Calculated properties

In7 O28 Sn1 V8 [C2, monoclinic]
functional: r²SCAN+U
bulk modulus: 126 GPa

Rb1 Te2 Y1 [P6_3/mmc, hexagonal]
functional: r²SCAN+rVV10
bulk modulus: 32 GPa

ordered Cd0.2Zn0.8S [I-4, tetragonal]
functional: r2SCAN meta-GGA
bulk modulus: 74 GPa

Bi2SeS2 [R-3m]
functional: r²SCAN+rVV10
bulk modulus: 35 GPa

Ga2 O4 V1 [Imma, orthorhombic]
functional: r²SCAN+U+rVV10
bulk modulus: 204 GPa

Sc3 Se2 Si1 [C2/c, monoclinic]
functional: r²SCAN+rVV10
bulk modulus: 87 GPa

argyrodite-type Ag7AsS6
functional: r2SCAN meta-GGA
bulk modulus: 49 GPa

Cd1 Ge1 Rh2 [Fm-3m, cubic]
functional: r2SCAN meta-GGA
bulk modulus: 181 GPa

Ge1 Ir1 Sc1 [Pnma, orthorhombic]
functional: r2SCAN meta-GGA
bulk modulus: 166 GPa

LiLa2Ge3 [Fmmm]
functional: r²SCAN+rVV10
bulk modulus: 71 GPa

C15 Re5 Y12 [P-62m, hexagonal]
functional: r2SCAN meta-GGA
bulk modulus: 136 GPa

Ba3 Bi4 In4 [Immm, orthorhombic]
functional: r²SCAN+rVV10
bulk modulus: 34 GPa

Co2 Mn1 Sb1 [P4/mmm, tetragonal]
functional: r2SCAN meta-GGA
bulk modulus: 172 GPa

Al1 Li1 O4 Zr1 [Imma, orthorhombic]
functional: r2SCAN meta-GGA
bulk modulus: 129 GPa

Mn1 O6 Si2 Zn1 [C2/c, monoclinic]
functional: r²SCAN+U
bulk modulus: 98 GPa

O1 Sc3 Zr1 [Cm, monoclinic]
functional: r²SCAN+rVV10
bulk modulus: 92 GPa

Pd1 Ti2 V1 [P4_2/mmc, tetragonal]
functional: r2SCAN meta-GGA
bulk modulus: 144 GPa

Au1 Bi1 O2 [C2/c, monoclinic]
functional: r2SCAN meta-GGA
bulk modulus: 44 GPa

Hf5NbC5 [C2/m]
functional: r2SCAN meta-GGA
bulk modulus: 227 GPa

Os5 Pt1 [Cmmm, orthorhombic]
functional: r2SCAN meta-GGA
bulk modulus: 393 GPa

Ag13Ga5 [Pm]
functional: r²SCAN+rVV10
bulk modulus: 108 GPa

Co6 Ni5 [P-1, triclinic]
functional: r2SCAN meta-GGA
bulk modulus: 220 GPa

La1 O6 Sb1 Ti1 [P312, trigonal]
functional: r2SCAN meta-GGA
bulk modulus: 145 GPa

Al1 Ge1 Ni6 [P4/mmm, tetragonal]
functional: r2SCAN meta-GGA
bulk modulus: 209 GPa